Relaxed structures from a DFT study of the etch step (*N)3SiF + HF(g) → (*N)2SiF2 + *NH (HF breaking the Si-N back bond, with a neighbouring group of the surface as the proton's relay) on amorphous Si3N4 with 4.3 NH2 and 4.3 NH per nm²

They can include metastable forms, forms that only their symmetry keeps from distorting, and reference structures, such as a clean host or a free molecule. Many lattices were held, and may come from another functional. Learned potentials proposed many of the starting structures, and made any amorphous part.

A slab (2 F, 27 H, 45 N and 31 Si atoms), relaxed in r2SCAN+rVV10 with the first 39 atoms held:
105
Lattice="10.7284 0 0 0.5929 10.8538 0 0 0 25" pbc="T T F"
H 2.188 4.547 6
H 5.754 2.33 6.18
H 10.494 4.261 6.169
H 3.997 7.335 6.398
H 6.981 8.052 6.418
H 3.483 2.948 6.589
H 6.258 10.457 6.727
H 5.228 4.859 6.786
Si 1.007 4.577 6.898
H 1.956 8.568 7.009
H 10.335 1.802 7.179
N 3.734 6.919 7.282
Si 5.192 1.868 7.478
N 3.711 2.662 7.536
N 8.811 6.255 7.483
H 2.967 10.382 7.474
N 5.474 0.144 7.553
H 8.732 0.884 7.606
H 11.187 8.916 7.608
N 0.959 6.191 7.706
Si 7.428 7.49 7.714
N 8.138 0.096 7.828
Si 4.791 5.75 7.882
Si 2.231 7.385 7.867
N 10.335 8.554 8.019
N 1.193 3.546 8.275
Si 10.277 6.88 8.401
N 3.258 10.443 8.433
Si 10.619 2.415 8.501
N 6.178 6.616 8.522
Si 6.697 0.455 8.707
N 6.376 2.136 8.839
Si 2.889 3.427 8.774
Si 9.291 9.658 8.783
Si 8.696 4.95 8.914
N 7.897 8.588 8.904
N 9.094 3.269 8.985
N 3.942 4.813 9.137
N 2.371 7.853 9.543
Si 2.264 0.796 9.612
N 0.543 1.14 9.557
Si 3.481 9.261 9.635
Si 7.492 3.038 9.834
N 9.806 5.951 9.789
N 7.269 4.743 9.88
N 3.076 2.263 9.998
N 4.978 8.644 10.016
Si 6.638 8.919 10.036
Si 6.426 6.207 10.22
N 7.1 10.535 10.338
N 9.643 10.54 10.307
Si 3.924 5.095 10.821
N 3.416 10.565 10.807
Si 10.535 0.254 10.885
Si 1.957 7.073 11.111
N 7.023 7.603 11.095
N 5.007 6.284 11.236
N 2.296 5.339 11.285
N 7.794 2.488 11.471
Si 10 5.763 11.464
Si 8.422 10.346 11.502
Si 3.663 2.451 11.615
N 4.647 3.792 11.594
Si 4.718 7.939 11.627
N 0.961 9.672 11.602
N 11.097 7.055 11.751
N 10.493 4.118 11.871
N 3.039 7.991 12.144
N 4.733 1.263 12.234
Si 9.438 2.737 12.235
N 10.506 1.348 12.257
Si 1.439 4.247 12.345
Si 4.372 10.699 12.257
Si 10.621 8.575 12.422
N 8.945 8.88 12.353
H 5.081 4.037 12.48
N 8.674 6.027 12.483
Si 6.434 1.791 12.562
N 2.227 2.716 12.575
Si 7.894 7.526 12.559
N 5.276 9.279 12.606
Si 2.132 9.351 12.838
N 7.394 0.412 12.889
Si 1.299 1.397 13.22
N 2.936 10.821 13.312
H 8.564 5.492 13.353
H 5.496 9.058 13.572
H 7.833 10.678 13.698
F 1.42 4.912 13.809
N 6.181 2.827 13.882
N 0.848 8.801 13.872
N 9.074 2.898 13.995
N 7.038 7.539 14.051
H 6.721 3.636 14.208
H 8.471 2.125 14.282
H 5.309 2.73 14.381
H 8.582 3.822 14.375
H 9.985 2.741 14.486
H 7.095 6.634 14.528
H 0.957 8.073 14.567
H 7.3 8.262 14.708
N 0.823 1.868 14.822
F 7.817 4.871 14.796
H 1.531 2.402 15.313
H 0.535 1.094 15.412

A slab (2 F, 27 H, 45 N and 31 Si atoms), relaxed in r2SCAN+rVV10 with the first 39 atoms held:
105
Lattice="10.7284 0 0 0.5929 10.8538 0 0 0 25" pbc="T T F"
H 2.188 4.547 6
H 5.754 2.33 6.18
H 10.494 4.261 6.169
H 3.997 7.335 6.398
H 6.981 8.052 6.418
H 3.483 2.948 6.589
H 6.258 10.457 6.727
H 5.228 4.859 6.786
Si 1.007 4.577 6.898
H 1.956 8.568 7.009
H 10.335 1.802 7.179
N 3.734 6.919 7.282
Si 5.192 1.868 7.478
N 3.711 2.662 7.536
N 8.811 6.255 7.483
H 2.967 10.382 7.474
N 5.474 0.144 7.553
H 8.732 0.884 7.606
H 11.187 8.916 7.608
N 0.959 6.191 7.706
Si 7.428 7.49 7.714
N 8.138 0.096 7.828
Si 4.791 5.75 7.882
Si 2.231 7.385 7.867
N 10.335 8.554 8.019
N 1.193 3.546 8.275
Si 10.277 6.88 8.401
N 3.258 10.443 8.433
Si 10.619 2.415 8.501
N 6.178 6.616 8.522
Si 6.697 0.455 8.707
N 6.376 2.136 8.839
Si 2.889 3.427 8.774
Si 9.291 9.658 8.783
Si 8.696 4.95 8.914
N 7.897 8.588 8.904
N 9.094 3.269 8.985
N 3.942 4.813 9.137
N 2.371 7.853 9.543
Si 2.257 0.794 9.613
N 0.538 1.138 9.561
Si 3.483 9.259 9.628
Si 7.494 3.031 9.839
N 9.801 5.96 9.785
N 7.273 4.742 9.889
N 3.073 2.26 9.995
N 4.981 8.632 9.997
Si 6.641 8.919 10.039
Si 6.429 6.203 10.217
N 7.104 10.532 10.343
N 9.646 10.517 10.316
Si 3.929 5.095 10.824
N 3.413 10.558 10.81
Si 10.522 0.271 10.897
Si 1.963 7.071 11.104
N 7.035 7.595 11.103
N 5.015 6.286 11.245
N 2.303 5.345 11.281
Si 10.029 5.759 11.448
N 7.781 2.467 11.462
Si 8.425 10.336 11.514
Si 3.659 2.452 11.614
N 4.641 3.792 11.596
Si 4.708 7.945 11.612
N 0.969 9.698 11.626
N 11.104 7.066 11.737
N 10.515 4.12 11.824
N 3.04 7.995 12.135
N 4.743 1.267 12.216
Si 4.395 10.704 12.234
N 10.477 1.365 12.263
Si 9.418 2.777 12.286
Si 1.44 4.245 12.336
Si 10.644 8.577 12.429
N 8.965 8.865 12.378
Si 6.446 1.776 12.549
H 5.084 4.001 12.489
N 8.715 6.023 12.506
N 2.223 2.713 12.571
Si 7.92 7.514 12.551
N 5.263 9.279 12.585
Si 2.148 9.356 12.842
N 7.38 0.388 12.896
Si 1.253 1.427 13.225
H 8.606 5.34 13.25
N 2.957 10.837 13.321
H 5.764 9.127 13.457
H 7.862 10.684 13.732
N 6.159 2.865 13.836
F 1.412 4.936 13.789
N 9.007 3.207 13.917
N 0.88 8.78 13.879
N 7.038 7.65 14.037
H 6.907 3.419 14.228
H 6.41 6.893 14.282
H 8.575 2.443 14.429
H 9.865 3.423 14.423
H 5.432 2.623 14.497
H 1.01 8.031 14.547
H 3.118 0.284 14.731
N 0.795 1.853 14.818
H 7.607 7.872 14.844
H 0.127 1.229 15.257
F 3.679 0.615 15.461
H 1.575 1.991 15.452

A slab (1 F, 26 H, 45 N and 31 Si atoms), relaxed in r2SCAN+rVV10 with the first 39 atoms held:
103
Lattice="10.7284 0 0 0.5929 10.8538 0 0 0 25" pbc="T T F"
H 2.188 4.547 6
H 5.754 2.33 6.18
H 10.494 4.261 6.169
H 3.997 7.335 6.398
H 6.981 8.052 6.418
H 3.483 2.948 6.589
H 6.258 10.457 6.727
H 5.228 4.859 6.786
Si 1.007 4.577 6.898
H 1.956 8.568 7.009
H 10.335 1.802 7.179
N 3.734 6.919 7.282
Si 5.192 1.868 7.478
N 3.711 2.662 7.536
N 8.811 6.255 7.483
H 2.967 10.382 7.474
N 5.474 0.144 7.553
H 8.732 0.884 7.606
H 11.187 8.916 7.608
N 0.959 6.191 7.706
Si 7.428 7.49 7.714
N 8.138 0.096 7.828
Si 4.791 5.75 7.882
Si 2.231 7.385 7.867
N 10.335 8.554 8.019
N 1.193 3.546 8.275
Si 10.277 6.88 8.401
N 3.258 10.443 8.433
Si 10.619 2.415 8.501
N 6.178 6.616 8.522
Si 6.697 0.455 8.707
N 6.376 2.136 8.839
Si 2.889 3.427 8.774
Si 9.291 9.658 8.783
Si 8.696 4.95 8.914
N 7.897 8.588 8.904
N 9.094 3.269 8.985
N 3.942 4.813 9.137
N 2.371 7.853 9.543
Si 2.26 0.793 9.617
N 0.539 1.139 9.561
Si 3.487 9.26 9.629
Si 7.495 3.03 9.838
N 9.802 5.958 9.784
N 7.273 4.741 9.891
N 3.072 2.262 9.999
N 4.981 8.625 9.996
Si 6.639 8.918 10.04
Si 6.427 6.202 10.217
N 7.102 10.532 10.344
N 9.644 10.523 10.315
Si 3.929 5.096 10.823
N 3.428 10.559 10.806
Si 10.524 0.271 10.898
Si 1.963 7.073 11.105
N 7.039 7.592 11.099
N 5.015 6.286 11.25
N 2.306 5.345 11.287
Si 10.031 5.755 11.447
N 7.786 2.46 11.458
Si 8.425 10.338 11.511
Si 3.659 2.451 11.618
N 4.646 3.789 11.587
Si 4.7 7.947 11.613
N 0.964 9.69 11.615
N 11.104 7.061 11.738
N 10.518 4.118 11.826
N 3.035 7.997 12.139
N 4.737 1.269 12.243
N 10.486 1.362 12.267
Si 9.426 2.77 12.284
Si 1.443 4.243 12.34
Si 4.373 10.705 12.264
Si 10.641 8.575 12.421
N 8.962 8.865 12.374
Si 6.447 1.775 12.542
H 5.109 4.008 12.466
N 8.718 6.021 12.507
Si 7.921 7.512 12.544
N 2.23 2.716 12.585
N 5.262 9.278 12.586
Si 2.14 9.366 12.842
N 7.382 0.39 12.899
Si 1.272 1.41 13.234
H 8.608 5.337 13.249
N 2.937 10.836 13.31
H 5.766 9.117 13.453
H 7.852 10.673 13.723
N 6.191 2.884 13.819
F 1.414 4.933 13.796
N 9.007 3.203 13.916
N 0.868 8.781 13.876
N 7.04 7.644 14.037
H 6.941 3.455 14.183
H 6.406 6.885 14.262
H 8.58 2.43 14.419
H 5.404 2.766 14.438
H 9.87 3.406 14.418
H 1.003 8.022 14.531
N 0.779 1.864 14.82
H 7.633 7.812 14.842
H 0.149 1.204 15.262
H 1.549 2.044 15.453
